Simulation summary

Calculations on an O atom (bonded to 2 Ga and 1 Zn; 3.07 Å from the defect) at interstitial H (charge -1; as a hydroxyl; nearest metals Ga at 2.2 Å, Ga at 2.2 Å, Zn at 2.4 Å, Ga at 2.9 Å and Ga at 3.1 Å) in amorphous gallium zinc oxide with an atomic Ga:Zn ratio of 2:1 with HSE06 on r²SCAN geometries (remark: such values missed their lab check; a learned potential made the glass; metals trap two of the electrons) yield a quadrupole coupling C_Q of ¹⁷O of 6.00 MHz.